Computed values

TiTaMo4 [P2/m], +0.75% biaxial strain in the (001) plane
functional: revPBE
electronic density of states near the Fermi level (within about 0.2 eV): 0.794 states/eV per atom

hcp Rh [P63/mmc, no. 194]
functional: PBEsol
electronic density of states near the Fermi level (within about 0.2 eV): 1.728 states/eV per atom
mean magnitude of the group velocity on the Fermi surface: 3.913 10⁵ m/s

MnFe7 [Cmmm], +1% biaxial strain in the (010) plane
functional: WC
electronic density of states near the Fermi level (within about 0.2 eV): 0.953 states/eV per atom
spin polarization ratio near the Fermi energy: 44.96 %
largest atomic spin magnetic moment: 2.220 μ_B

Pt3PdGe2Si2 [Pm, no. 6]
functional: PBEsol
electronic density of states near the Fermi level (within about 0.2 eV): 0.240 states/eV per atom

CrRuAs2 [Pmc21, no. 26]
functional: PBEsol
remark: doubtful
electronic density of states near the Fermi level (within about 0.2 eV): 0.719 states/eV per atom
spin polarization ratio near the Fermi energy: 4.90 %

LiNbSe3 [C2/m]
functional: LAK
remark: doubtful
electronic density of states near the Fermi level (within about 0.2 eV): 0.054 states/eV per atom

Mn3CuAu2Sn2 [Amm2, no. 38], uniaxially strained by -1% along [100]
functional: PBE
electronic density of states near the Fermi level (within about 0.2 eV): 0.712 states/eV per atom
spin polarization ratio near the Fermi energy: -33.10 %
largest atomic spin magnetic moment: 3.332 μ_B
strain energy: 0.206 meV/atom
uniaxial stress σ (positive in tension): -0.726 GPa

MnCoNiGe [F-43m, no. 216]
functional: revPBE
electronic density of states near the Fermi level (within about 0.2 eV): 0.908 states/eV per atom
mean magnitude of the group velocity on the Fermi surface: 2.945 10⁵ m/s
spin polarization ratio near the Fermi energy: -46.86 %
largest atomic spin magnetic moment: 3.373 μ_B

Sn5C4Ge [R3m], at 2.5 GPa
functional: PBEsol
electronic density of states near the Fermi level (within about 0.2 eV): 0.180 states/eV per atom

CuGe2SnO5 [P3m1, no. 156], +1.5% biaxial strain parallel to (0001)
functional: PBE
electronic density of states near the Fermi level (within about 0.2 eV): 0.263 states/eV per atom
spin polarization ratio near the Fermi energy: -33.89 %
largest atomic spin magnetic moment: 0.126 μ_B

FePtMn2 [F-43m, no. 216]
functional: PBE
electronic density of states near the Fermi level (within about 0.2 eV): 1.121 states/eV per atom
mean magnitude of the group velocity on the Fermi surface: 1.962 10⁵ m/s
spin polarization ratio near the Fermi energy: 32.38 %
largest atomic spin magnetic moment: 2.929 μ_B

CdMnTe2 [P4/mmm, no. 123]
functional: PBE
remark: not the ground state
electronic density of states near the Fermi level (within about 0.2 eV): 0.298 states/eV per atom
mean magnitude of the group velocity on the Fermi surface: 5.858 10⁵ m/s
spin polarization ratio near the Fermi energy: 45.14 %
largest atomic spin magnetic moment: 4.186 μ_B
energy difference ΔE with respect to the Pmn21 phase: 137.6 meV/atom

CoIrNiAl [Pmmm, no. 47]
functional: PBE
electronic density of states near the Fermi level (within about 0.2 eV): 1.208 states/eV per atom
mean magnitude of the group velocity on the Fermi surface: 2.538 10⁵ m/s
spin polarization ratio near the Fermi energy: -28.48 %
largest atomic spin magnetic moment: 1.084 μ_B

HfTiGe2Si2 [F222], -2.4% biaxial strain in the (001) plane
functional: PBE
electronic density of states near the Fermi level (within about 0.2 eV): 0.357 states/eV per atom
strain energy: 16.73 meV/atom
average in-plane stress (tensile positive): -7.391 GPa

Ca2FeMoBi4 [P-4m2, no. 115]
functional: MS2
electronic density of states near the Fermi level (within about 0.2 eV): 0.515 states/eV per atom
spin polarization ratio near the Fermi energy: -9.29 %
largest atomic spin magnetic moment: 2.549 μ_B

La3Pt [P63/mmc, no. 194]
functional: PBE
remark: doubtful
electronic density of states near the Fermi level (within about 0.2 eV): 1.318 states/eV per atom